First-principles data

## cadmium telluride (F-43m), indium on the cadmium sublattice at the Cd-core 30° Shockley partial dislocation, Burgers vector 1/6⟨112⟩, line along ⟨110⟩, glide plane (111), core structure: glide set, unreconstructed, one defect per 18.5 Å of line
HSE06 on r²SCAN geometries results
remark: not checked against measurements; includes the potential of a charged line, which depends on the cell
charge transition level ε(+1/-1) at the dislocation core, relative to the bulk VBM: 0.81 eV

## Si (Fd-3m), interstitial Ge at the perfect 60° dislocation, Burgers vector 1/2⟨110⟩, line along ⟨110⟩, glide plane (111), core structure: glide set, with a 5/7 ring and its core atoms paired along the line, one defect per 15.4 Å of line
r2SCAN results
remark: not checked against measurements
charge transition level ε(+2/0) in the bulk, relative to the VBM: 0.42 eV

## gallium arsenide (F-43m), H interstitial at the As core of the vacancy-type Frank partial, partial with b = 1/3⟨111⟩ bounding a (111) stacking fault, ξ ∥ ⟨110⟩, lowest-energy core of those found, 1 defect per 16.0 Å of line length
r2SCAN results
remark: not checked against measurements
charge transition level ε(+1/-1) in the bulk, relative to the VBM: 0.70 eV

## silicon carbide (F-43m), Si interstitial at the Si-terminated core of the Lomer dislocation (pure edge), Burgers vector 1/2⟨110⟩, line along ⟨110⟩, glide plane (001), core structure: 5/7 ring, one defect per 12.3 Å of line
r2SCAN results
remark: not checked against measurements; an electronic state is unsure; the crystal between the cell's cores is strongly sheared
charge transition level ε(+1/0) at the dislocation core, relative to the bulk VBM: 0.97 eV
charge transition level ε(+3/+2) in the bulk, relative to the VBM: 1.28 eV
charge transition level ε(+2/0) in the bulk, relative to the VBM: 1.42 eV

## gallium phosphide (F-43m), Si_Ga substitutional defect at a 30° Shockley partial with P core, Burgers vector 1/6⟨112⟩, line along ⟨110⟩, glide plane (111), core structure: glide set, with its core atoms paired along the line, one defect per 15.4 Å of line
r2SCAN results
remark: not checked against measurements; includes the potential of a charged line, which depends on the cell
charge transition level ε(+1/-1) at the dislocation core, relative to the bulk VBM: 0.70 eV

## aluminum nitride (P6_3mc), substitutional Ni on the Al site at a pure-screw threading dislocation (b = c), Burgers vector b = [0001], ξ ∥ [0001], most stable core structure found, defect spacing of 10.0 Å along the dislocation line
r2SCAN results
remark: not checked against measurements
charge transition level ε(+1/0) at the dislocation core, relative to the bulk VBM: 1.71 eV
charge transition level ε(0/-1) at the dislocation core, relative to the bulk VBM: 1.91 eV
charge transition level ε(+1/0) in the bulk, relative to the VBM: 0.08 eV
charge transition level ε(0/-1) in the bulk, relative to the VBM: 2.02 eV
charge transition level ε(-1/-2) in the bulk, relative to the VBM: 4.18 eV

## aluminum antimonide (F-43m), substitutional Sb on the Al site at the Sb-core 30° Shockley partial, Burgers vector 1/6⟨112⟩, line along ⟨110⟩, glide plane (111), core structure: glide set, with its core atoms paired along the line, one defect per 17.5 Å of line
HSE06 on r²SCAN geometries results
remark: not checked against measurements; includes the potential of a charged line, which depends on the cell
charge transition level ε(+2/+1) at the dislocation core, relative to the bulk VBM: 0.24 eV
charge transition level ε(+1/0) at the dislocation core, relative to the bulk VBM: 0.26 eV
charge transition level ε(0/-2) at the dislocation core, relative to the bulk VBM: 0.88 eV

## aluminum arsenide (F-43m), zinc on the aluminum sublattice at the Al-core 30° Shockley partial dislocation, Burgers vector 1/6⟨112⟩, line along ⟨110⟩, glide plane (111), core structure: glide set, with its core atoms paired along the line, one defect per 16.1 Å of line
HSE06 on r²SCAN geometries results
remark: not checked against measurements; includes the potential of a charged line, which depends on the cell
charge transition level ε(+1/-1) at the dislocation core, relative to the bulk VBM: 1.46 eV

## gallium antimonide (F-43m), magnesium on the gallium sublattice at the Ga-core 90° Shockley partial dislocation, Burgers vector 1/6⟨112⟩, line along ⟨110⟩, glide plane (111), core structure: glide set, with the double-period reconstruction, one defect per 17.3 Å of line
HSE06 on r²SCAN geometries results
remark: not checked against measurements; includes the potential of a charged line, which depends on the cell; an electronic state is unsure
charge transition level ε(+1/-1) at the dislocation core, relative to the bulk VBM: 0.30 eV

## boron arsenide (F-43m), phosphorus on the boron sublattice at the B-core 90° Shockley partial dislocation, Burgers vector 1/6⟨112⟩, line along ⟨110⟩, glide plane (111), core structure: glide set, with the double-period reconstruction, one defect per 13.5 Å of line
r2SCAN results
remark: not checked against measurements
charge transition level ε(+2/+1) in the bulk, relative to the VBM: 0.65 eV
charge transition level ε(+1/0) in the bulk, relative to the VBM: 1.06 eV

## InP (F-43m), interstitial Li at the P core of the 30° Shockley partial, Burgers vector 1/6⟨112⟩, line along ⟨110⟩, glide plane (111), core structure: glide set, with its core atoms paired along the line, one defect per 16.7 Å of line
HSE06 on r²SCAN geometries results
remark: not checked against measurements; includes the potential of a charged line, which depends on the cell
charge transition level ε(+1/-1) at the dislocation core, relative to the bulk VBM: 0.83 eV